Computed values

DFT-r2SCAN predicts that thenardite (Na2SO4) (Fddd, No. 70) has a theoretical density of 2.70 g/cm³ and an E_coh of 4.32 eV per atom. When it is measured, the density is 2.65 g/cm³ (thenardite, single crystal) and the cohesive energy is 2877.2 kJ/mol (enthalpy of atomisation at 298 K).
DFT-r2SCAN gives orthorhombic Cs2HgSn (Cmcm, No. 63) a theoretical density of 5.10 g/cm³, an energy relative to the most stable decomposition products of 11 meV/atom and an E_coh of 1.61 eV per atom.
DFT-r2SCAN gives AcCuNb2O7 (I-4m2) a theoretical density of 6.59 g/cm³, an energy relative to the most stable decomposition products of 84 meV/atom and an E_coh of 6.41 eV per atom.
r2SCAN+rVV10 predicts that Pd3BrCl5 (P-1) has a theoretical density of 4.66 g/cm³, an energy relative to the most stable decomposition products of 17 meV/atom and an E_coh of 3.02 eV per atom.
r2SCAN+rVV10 predicts that monoclinic Li3GaI6 (C2/m, No. 12) has a theoretical density of 3.82 g/cm³, an energy relative to the most stable decomposition products of 45 meV/atom and an E_coh of 2.67 eV per atom.
DFT-r2SCAN gives orthorhombic RbGaZrF6 (Cmcm, No. 63) a theoretical density of 3.89 g/cm³, an energy relative to the most stable decomposition products of 114 meV/atom and an E_coh of 4.92 eV per atom.
DFT-r2SCAN predicts that trigonal NaLuF4 (P3, No. 143) has a theoretical density of 6.56 g/cm³, an energy relative to the most stable decomposition products of -41 meV/atom and an E_coh of 5.44 eV per atom.
optB86b-vdW gives GeAs4Te7 (P3m1) a theoretical density of 6.40 g/cm³, an energy relative to the most stable decomposition products of 45 meV/atom and a total density of states (TDOS) at E_F of 0.07 per eV per atom.
r2SCAN+rVV10 gives monoclinic LiMo2NS3 (Pm, No. 6) a theoretical density of 4.94 g/cm³, an energy relative to the most stable decomposition products of 49 meV/atom and an E_coh of 4.91 eV per atom.
r2SCAN+U gives orthorhombic VF2 (Pbcn, No. 60) a theoretical density of 4.01 g/cm³ and an energy relative to the most stable decomposition products of 9 meV/atom. As measured, VF2 (P42/mnm) has a density of 3.96 g/cm³ (293 K).
DFT-r2SCAN gives tetragonal CuBS2 (I-42d, No. 122) a theoretical density of 4.09 g/cm³, an energy relative to the most stable decomposition products of -15 meV/atom and an E_coh of 4.43 eV per atom.
r2SCAN+rVV10 predicts that rhombohedral YCmBr6 (R3, No. 146) has a theoretical density of 4.81 g/cm³, an energy relative to the most stable decomposition products of 27 meV/atom and an E_coh of 4.24 eV per atom.
r2SCAN+rVV10 gives cubic NaBeP (P213, No. 198) a theoretical density of 2.03 g/cm³, an energy relative to the most stable decomposition products of 168 meV/atom and an E_coh of 3.27 eV per atom.
DFT-r2SCAN predicts that rhombohedral V2Zn4O (R-3m, No. 166) has a theoretical density of 7.07 g/cm³, an energy relative to the most stable decomposition products of 79 meV/atom, an E_coh of 3.22 eV per atom and a total density of states (TDOS) at E_F of 0.19 per eV per atom.
r2SCAN+rVV10 predicts that monoclinic HgPtSe2 (C2/m, No. 12) has a theoretical density of 9.69 g/cm³ and an E_coh of 3.36 eV per atom.
r2SCAN+rVV10 predicts that hexagonal CaAgUCl6 (P-6, No. 174) has a theoretical density of 4.88 g/cm³, an energy relative to the most stable decomposition products of 38 meV/atom and an E_coh of 4.27 eV per atom.